DFT results

| Compound | Symmetry | Case | Method | Remark | Hole mass (harmonic mean over directions) [m_e] |
|---|---|---|---|---|---|
| CdAt2 | R-3m, rhombohedral | two-dimensional structure, 2 monolayers | LDA | - | 0.443 |
| ordered GeS0.25Se0.75 | Cmc2_1, orthorhombic | two-dimensional structure, 2 monolayers | LDA | - | 0.279 |
| BeCdGe2As4 | I-4, tetragonal | - | mBJ | - | 0.194 |
| NaTaOCl4 | C2/m | - | optB88-vdW | doubtful | 1.937 |